formula	space group	case	experiment	functional	remark	result
Cu₂PS₄	I4̄2m	arsenic on the phosphorus site, site fraction 1/8	-	SevenNet-l3i5 (machine-learned potential)	-	substitutional energy 0.98 eV
Rh2Ni5Al7	P2/m	neutral Rh-on-Al antisite (site 4 of 4), 28-atom cell, from the pure elements	-	DFT-r2SCAN	-	E_f 2.22 eV
InGa₃N₂Sb₂	C2	-	-	PET-OMat-S (machine-learned potential)	-	K0 78 GPa
LiNbO3-type ZnSnO3	R3c	-	band gap 3.4 eV	evGW@r²SCAN	-	calculated largest spacing between adjacent energy levels near the Fermi level 3.601 eV; calculated HOMO-LUMO gap 3.601 eV
ilmenite-type CuVO₃	R3̄	iron on the vanadium site, site fraction 1/8	-	DFT-HSE06	doubtful: it includes the strain energy of another functional's geometry	substitutional energy 2.91 eV
SrSbO₂Cl	P2₁/m	(0 1 0) face, 4.2 Å slab	-	r²SCAN+rVV10	-	calculated band gap 3.15 eV
RbCrCl₃ (rubidium chromium chloride)	C2/c	neutral vacant chlorine site (site 3 of 3), 40 atoms/cell	-	GAM	not the ground state	calculated largest spacing between adjacent energy levels near the Fermi level 0.685 eV; calculated HOMO-LUMO gap 0.000 eV
In₅Al₂Sb₇ (indium aluminum antimonide)	Cm	cadmium on the indium site (site 1 of 5), site fraction 1/15	-	DFT-HSE06	doubtful: it includes the strain energy of another functional's geometry	substitutional energy 0.75 eV
intermetallic BaPd₄Bi₂	P4₂/mnm	-	-	v2-sregTM	-	DOS within ~0.4 eV of EF 0.562 states/eV per atom
InGaAs₂ (indium gallium arsenide)	R3̄m	(112̄0) face, 7.7 Å slab	-	DFT-HSE06	-	workfunction 4.77 eV
Cr2Rh	Fd-3m	Mn substituting for Cr, 1 in 16	-	HSE12s	-	DOS within ~0.4 eV of EF 0.481 states/eV per atom
InGa₄NAs₄	R3m	neutral vacant gallium site (site 1 of 4), supercell size: 40 atoms, reference: pure elements	-	DFT-PBEsol	doubtful	E_f 2.73 eV